Simulation summary

MoW₃S₅Te₃ (space group #156), Nb(W) (site 1 of 3), site fraction 1/9
functional: r2SCAN+rVV10
substitution energy: -1.16 eV

W, Pb(W), site fraction 1/54
functional: LDA
remark: doubtful: it includes the strain energy of another functional's geometry
substitution energy: 2.94 eV

Nb2FePtSn2 (space group Fdd2), P substituting for Sn, 1 in 8
functional: PET-OMat-S (machine-learned potential)
substitution energy: -0.08 eV

TiNi2ZnAl4 (space group I4/mmm), Mo substituting for Ti, 1 in 4
functional: PBEsol
remark: doubtful: it relaxed to a cell whose proportions differ from the given one's by over 8%
substitution energy: 0.38 eV

Al₃GaP₂As₂ (space group #35), Ge(Ga), site fraction 1/4
functional: PET-OMat-S (machine-learned potential)
substitution energy: 1.02 eV

zinc-blende GaN (space group F-43m), Mn substituting for Ga, 1 in 16
functional: r2SCAN+rVV10
substitution energy: 1.48 eV

face-centered cubic Ru, Ni(Ru), site fraction 1/27
functional: PET-OMat-S (machine-learned potential)
substitution energy: 0.16 eV

Al₂ZnPd₄La (space group #166), Ga(Zn), site fraction 1/4
functional: r2SCAN
substitution energy: -0.08 eV

In₃ZrSc₁₂ (space group #123), Ga(In) (site 2 of 2), site fraction 1/6
functional: r2SCAN+D3(BJ)-ATM
remark: doubtful: it includes the strain energy of another functional's geometry
substitution energy: 0.14 eV

YSc2In3N6 (space group Pmmm), C substituting for N (next to 2 In and 4 Sc), 1 in 12
functional: HSE06
remark: doubtful: it includes the strain energy of another functional's geometry
substitution energy: 4.05 eV

chalcopyrite CdGeAs₂, Pt(Ge), site fraction 1/8
functional: LAK
remark: doubtful: it includes the strain energy of another functional's geometry
substitution energy: 0.68 eV

HfNb3CN2 (space group C2), Si substituting for C, 1 in 5
functional: r2SCAN
substitution energy: 4.13 eV

SnMgRbCs (space group #38), As(Sn) (site 1 of 2), site fraction 1/8
functional: optB88-vdW
remark: doubtful: it includes the strain energy of another functional's geometry
substitution energy: -0.80 eV

BaSiP₂O₈ (space group #12), Br(O) (4-fold site), site fraction 1/24
functional: vdW-DF-cx
remark: doubtful: it includes the strain energy of another functional's geometry
substitution energy: 4.81 eV

MnAl (space group Pm-3m), As substituting for Al, 1 in 16
functional: PBEsol
substitution energy: 0.40 eV

SbSeCl, I substituting for Cl in a sheet, 1 in 12
functional: rVV10
remark: doubtful: it includes the strain energy of another functional's geometry
substitution energy: 0.48 eV